{"compound": "Cl2 adsorbed on hydroxylated bixbyite In2O3(111) with 3.4 × 10¹⁴ bridging OH per cm²", "system": "coverage 0.56 per nm², intact", "method": "r2SCAN+rVV10", "remark": "partly dissociated, with a bond stretched by over 18%; a bond of the surface opens", "energy cost of deforming the surface to its adsorbed geometry [eV]": 0.97, "distortion energy of the adsorbate, E_dist,ads [eV]": 0.81, "interaction energy of the strained adsorbate and surface in the distortion/interaction analysis [eV]": -2.75, "nonlocal correlation contribution to the adsorption energy (dispersion) [eV]": -0.28, "ΔZPE_ads [eV]": 0.03, "highest-frequency harmonic mode of the adsorbate [1/cm]": 303}
{"compound": "m-ZrO2", "system": "Ti_Zr, net spin 2 μB at charge +2 and 1 μB at charge +1", "method": "HSE", "remark": "the same atoms are lower as another defect; from an extrapolated curve; such barriers missed their lab check, and real ones can be far lower", "classical e⁻ capture barrier (CCD curve crossing, q_initial = +2) [eV]": 2.46}